Calculated properties

We ran r2SCAN+rVV10 on the reaction Si-O + H2 → Si-H + H-O of one molecule with one Si-O bond in amorphous SiO_x network with stoichiometry x = 1.75 (represented by Si40O70) (averaged over 3 representative bonds) (remark: barely checked against measurements; the glass is a bond-switching model; probably about 0.2 eV too low, to judge by coupled cluster on molecules) and found that its barrier height ΔE‡ relative to the infinitely separated molecule and glass is 2.76 eV and its E_TS − E(lowest state of the molecule beside the bond) is 2.70 eV.
We ran GGA-PBEsol on B3-type AlN with cation-site occupancies of 8.33% Be and 8.33% Sn (fully relaxed, single Al40Be4Sn4N48 SQS) (remark: not checked against measurements) and found that its relative energy (wurtzite phase = 0) is 19.4 meV per formula unit.
We ran r2SCAN+rVV10 on the ligand transfer O* + SOF2 → O-SOF* + F*, which hands F to a top In atom (originally bonded to 5 O) on pristine bixbyite In2O3(111) surface (1.78 nm² slab cell) (remark: not checked against measurements; a ligand has nearly transferred in the adsorbed state) and found that its initial-state adsorption energy E_ads (negative values indicate binding) is -1.24 eV.
When an O atom (bonded to 1 In and 2 Ga; 3.44 Å from the defect) at interstitial H (charge +1; as a hydroxyl; nearest metals In at 2.6 Å, In at 2.8 Å, In at 2.8 Å, Ga at 3.3 Å and In at 3.6 Å) in amorphous In-Ga oxide (In:Ga = 2:1) is calculated with r²SCAN (remark: not checked against measurements; a learned potential made the glass; without the cell's charged background, about 0.2 eV higher per unit of positive charge; with the core hole its sign may differ), the initial-state O 1s core-level binding energy shift relative to the O average in the defect-free film is -0.43 eV and the initial-state chemical shift of the O 1s XPS binding energy from the same atom's defect-free value is -0.32 eV.
We ran harmonic transition-state theory on rev-vdW-DF2 on the surface reaction IrCl(CO)3_ads → IrCl(CO)2_ads + CO_ads on Ir(111) with a Zn precoverage of 15.5 × 10¹⁴ atoms/cm² (slab cell with a surface area of 1.03 nm²) (remark: this method missed its lab check on clean surfaces' barriers; it may split as it lands; the barrier may be too high, as the path starts above the reactants' lowest state; the path may rise further; only an estimate, as no saddle converged; may be too fast, as any rise to the separated fragments isn't counted; further bonds break past the saddle) and found that its lg(k_fwd/s⁻¹) at 200 °C is -1.7, its lg(k_fwd/s⁻¹) at 300 °C is 0.8 and its lg(k_fwd/s⁻¹) at 400 °C is 2.6.
We ran r2SCAN+rVV10//rev-vdW-DF2 on atomic I adsorbed on Al-terminated RuAl(100) precovered with 5.6 I per nm² (1.07 nm² cell) (remark: the same calculation in rev-vdW-DF2 missed its lab check on clean surfaces) and found that its adsorption energy ΔE_ads (exothermic negative) is -2.39 eV and its change in adsorption energy relative to the clean surface (positive = weaker binding) is 0.71 eV.
We ran optB88-vdW//rev-vdW-DF2 on Al(CH3CH(CH2)CH3)2(Cp)(a) → Al(CH3CH(CH2)CH3)(Cp)(a) + CH3CH(CH2)CH3(a) on aluminum-terminated Ni2Al3(10-11) (remark: the same calculation in rev-vdW-DF2 missed its lab check) and found that its transition-state level on the energy profile, with the gas-phase reactant as zero is -1.66 eV.
When a C atom (in C2H6Al; bonded to 3 H and Al) of the adsorbed product of the step AlMe3 → AlMe2* + Me* on clean (111) surface of palladium (θ = 0.95 nm⁻²) is calculated with PBEsol ΔSCF on r2SCAN+rVV10 geometries (remark: not checked against measurements; the product may have lower forms), the vacuum-referenced C 1s BE shift (adsorbate-free substrate's work function added) from the vapor-phase AlMe3 value for C with bonds to 3 H and Al is -0.83 eV.
When a N dopant on an O site in ZrHfO4 in Pc (on the O site with 2 Hf + 2 Zr neighbours at a mean 2.19 Å, and after electron capture on the O site with 2 Hf + 2 Zr neighbours at a mean 2.19 Å, net spin 0 μB at charge +5 and 1 μB at charge +4, metastable at charge +4) is calculated with HISS (remark: it has rearranged away from the named sites; one charge is never the lowest (negative U); an unsure charge correction; the carrier changes its orbital on the way; a lower structure may be missing; such barriers missed their lab check, and real ones can be far lower), the electron capture barrier from Marcus theory (initial charge state +5) is 0.05 eV.
We ran PBEsol on HSE06 geometries on a Ta dopant on a Si site in 4H-SiC in P6_3mc (4H polytype, charge -1, spin 1, on the quasi-cubic site of Si, about C3v symmetry, nucleus: Ta with 5 C at 2.07 to 2.77 Å, part of the defect and with the most spin) and found that its N↑ − N↓ in the atom's Voronoi cell is 0.827 electrons.
We ran HSE06 on r2SCAN geometries on an H atom (neighbours In at 1.80 Å (which has 4 O), In at 1.99 Å (5 O); nearest O at 2.65 and 2.69 Å) at an O vacancy holding two H (charge 0; as two H on metals; the missing O was bonded to 2 In, 1 Ga and 1 Zn; nearest metals Zn at 2.1 Å, Ga at 2.1 Å, In at 2.2 Å, In at 2.3 Å and In at 3.4 Å) in amorphous In-Ga-Zn oxide (In:Ga:Zn = 5:1:3) (remark: such values missed their lab check, which had only other elements; a learned potential made the glass) and found that its quadrupolar coupling C_Q(²H) is 0.077 MHz and its η (EFG) is 0.07.
When gaseous GaMe(NMe3) (name: methyl(trimethylamine)gallium) is calculated with binary-encounter-Bethe (BEB) theory on G0W0 levels//ωB97X-D3(BJ) (remark: not checked against measurements), the total electron impact ionisation cross-section at 50 eV is 18.2 Å², the total electron impact ionisation cross-section at 70 eV is 19.0 Å², the total electron impact ionisation cross-section at 100 eV is 18.4 Å², the total electron impact ionisation cross-section at 200 eV is 14.6 Å², the total electron impact ionisation cross-section at 500 eV is 8.70 Å² and the total electron impact ionisation cross-section at 1000 eV is 5.36 Å².
When the band of the C-H stretch of CH2 bonded to three Mo (the lower in wavenumber of 2 such; one mode per cell) at the reacting site after the step Me* → CH2* + H* (earlier: Me is adsorbed alone) on clean (110) surface of molybdenum (1.1 nm² per periodic cell) is calculated with r2SCAN+rVV10 (remark: the product may have lower forms), the avg. bond length (stretching bonds) is 1.150 Å and the longitudinal Cartesian force constant between the bonded atoms is 18.6 eV/Å².
We ran ωB97M-V//ωB97X-D3(BJ) on gaseous Pt(MeCp)Me2(NH2) (name: amidodimethyl(methylcyclopentadienyl)platinum) and found that its N 2p character of the orbital vacated on vertical ionization is 54 %, its C 2p character of the orbital vacated on vertical ionization is 29 %, its Pt 5d character of the orbital vacated on vertical ionization is 10 % and its root-mean-square radius of the orbital emptied on vertical ionisation is 2.0 Å.
We ran r2SCAN+rVV10 on the band of the torsion of CH3 bonded to C (mixed with the motion of the slab's own bonds; one mode per cell) at the reacting site after the step N-H* + Hf(NEtMe)4 → N-Hf(NEtMe)3* + HNEtMe on 2×1-reconstructed (100) face of silicon with each row consisting of identically oriented NH2–Si–Si–H dimers (1.2 nm² per periodic cell) (remark: the product may have lower forms; less sure, as it couples to atoms that were held) and found that its fraction of the band's vibrational character from the assigned motion is 43 %.
When Ag on Ti's site in TiSi2 in Cmcm (rich limits set by the pure elements or spontaneous vacancies, ignoring other compounds) is calculated with PBEsol on r2SCAN geometries (remark: not checked against measurements), the heat of solution of bulk silver at the Ti-rich limit is 4.52 eV and the heat of solution of bulk silver at the Si-rich limit is 2.51 eV.
We ran r2SCAN on HSE06 geometries on substitutional Tc in C in Fd-3m (charge 0, spin 1/2, about D2d symmetry, nucleus: C with 4 C at 1.52 to 1.54 Å, 5.06 Å from the atom with the most spin, mean of 4 alike) and found that its N↑ − N↓ in the atom's Voronoi cell is 0.002 electrons.
We ran r2SCAN+rVV10 on polar orthorhombic (Pca21) ZrO2 with La on 6.25% of the cation sites and compensating vacancies on 1.56% of the O sites (clamped to the polar phase's (111) plane at +1% biaxial strain, in its own lowest orientation, one quasi-random Zr30La2O63 cell) (remark: not checked against measurements) and found that its shortest pseudocubic lattice parameter is 5.107 Å, its intermediate pseudocubic lattice parameter is 5.147 Å and its long-axis lattice parameter of the pseudocubic cell is 5.320 Å.
We ran r²SCAN on an In atom (bonded to 5 O; 3.83 Å from the defect) at interstitial H (charge -1; as a hydroxyl; nearest metals Zn at 2.4 Å, In at 2.7 Å, In at 2.8 Å, In at 2.8 Å and Ga at 3.4 Å) in a-InGaZnO (In:Ga:Zn = 4:2:3) (remark: not checked against measurements; a learned potential made the glass; it may ionize in a larger cell; metals trap two of the electrons, and in HSE06 such forms are almost never as stable as charge +1; includes a lasting rearrangement of the glass; without the cell's charged background, about 0.2 eV higher per unit of positive charge; with the core hole its sign may differ) and found that its initial-state In 1s core-level binding energy shift relative to the In average in the defect-free film is 0.17 eV and its initial-state chemical shift of the In 1s XPS binding energy from the same atom's defect-free value is -0.14 eV.
When NiSi in Pnma (MnP-type phase, cell edges b < a < c, uniaxial strain ⊥ (010), laterally clamped) is calculated with r²SCAN (remark: past the first instability in r2SCAN), the smallest nickel–silicon separation at maximum stress between atoms that were neighbours at zero strain is 2.39 Å and the d_max(Ni–Si) at peak stress over pairs that are neighbors at zero strain is 2.72 Å.
When an O atom (bonded to 1 B at 1.33 Å and 1 Si at 1.66 Å with an angle of 136°; bonded to the added B; 0.2 Å into the Si0.75Ge0.25 from the Si0.75Ge0.25/SiO2 interface at the channel's lower face) at a Si dangling bond (backed by two Ge and one O) with B in place of the Si (charge 0; 0.9 Å into the Si0.75Ge0.25 from the Si0.75Ge0.25/SiO2 interface at the channel's lower face) in a stack of HfO2 with an interfacial layer of SiO2 on Si0.75Ge0.25(001) strained to match silicon is calculated with HSE (remark: one small model of the interface; the alloy is an ordered stand-in), the ground-state IAO charge of O is -0.61 e.
We ran RPBE on Co2MoB4 in Immm (remark: not checked against measurements) and found that its S_F, summed over both spins is 20.5 Å⁻², its Fermi velocity averaged over the Fermi surface is 4.27 ×10⁵ m/s and its density of states at the Fermi level is 0.281 states/(eV atom).
When a F dopant on an O site in rutile TiO2 (overall spin moment 0 μB when the defect charge is +1, 1 μB when it is 0) is calculated with HSE (remark: depends on the cell's size; the host also self-traps holes; such barriers missed their lab check, and real ones can be far lower), the classical h⁺ capture barrier (CCD curve crossing, q_initial = 0) is 1.38 eV.
When an O atom (neighbours Ga at 1.87 Å (which has 5 O), Ga at 2.06 Å (5 O), In at 2.24 Å (5 O), In at 2.51 Å (6 O)) in amorphous In-Ga mixed oxide with a molar In-to-Ga ratio of 1:2 (defect-free quenched configuration #5, spectral broadening 1 eV, measured ZnO peak used as the energy calibration standard) is calculated with r2SCAN with a full core hole (remark: such values missed their lab check; a learned potential made the glass), the O K-edge XANES onset energy at σ = 0.25 Mb is 532.26 eV, the O K-edge XAS centroid (528–548 eV) is 538.27 eV, the X-ray absorption peak energy E_p (O K edge, 1st of 3 peaks) is 533.9 eV, the O K-edge photoabsorption peak location (no. 2 of 3) is 535.8 eV and the O K-edge XANES peak position (peak 3 of 3) is 537.5 eV.